Formula	Space group	Case	Theory	Remark	Electron effective mass [m_0]
Pb2GeBr6	P-31m	sheet, 4 layers	LDA	-	0.30
SnPtO4	C2/m	atomically thin sheet, 2-layer stack	r2SCAN+D3(BJ)	doubtful	1.49
ordered In0.8Ga0.2P	I-4m2	-	r²SCAN	-	0.09
ordered HfS0.5Se1.5	P21/m	-	GLLB-SC	doubtful	0.56
MgAg2SiTe4	I-42m	-	r2SCAN+D4	-	0.15
Cd2HgSSe2	P3m1	-	TASK	-	0.11
ordered CdS0.75Te0.25	Cm	-	GGA-PBEsol	-	0.09
MgSn3PbSe5	Cm	-	r²SCAN	doubtful: the gap is so narrow that the bands may be inverted	0.23
MgPSe3	R-3	-	r2SCAN+rVV10	doubtful: differences from other cells or methods may come from unequal k-meshes, smearings or other settings	0.63
NiPO4	I41md	-	r²SCAN	-	1.45
RbAlO2	I-42d	-	GGA-PBEsol	-	0.37
RbHgTlCl6	P312	-	GGA-PBEsol	-	0.76
Ba2CaB2Se2S4	P-1	-	r²SCAN	-	0.81
W2S3Te	Cm	-	HSE06+D3(BJ)	-	0.48
MoTe2	P-6m2	sheet, 1 layer	rVV10	-	0.59
K5LiSb2	R-3m	-	GGA-PBEsol	-	0.13